Formula & Functional & Remark & Schottky barrier Φ$_{n}$ [eV] & Schottky barrier Φ$_{p}$ [eV] \\
\hline
Fm-3m Ag(111) on I23 Bi12GeO20(100), fit 3 & r²SCAN+rVV10 with HSE06 band edges & this method failed a lab check: a barrier's change between two metals on one substrate & 0.769 & 2.60 \\
monolayer ZrS3 on AuAl2(111) & r²SCAN+rVV10 with HSE06 band edges & the sheet didn't stay whole; this method failed a lab check: a barrier's change between two contacts, against spectra & 0.339 & 1.68 \\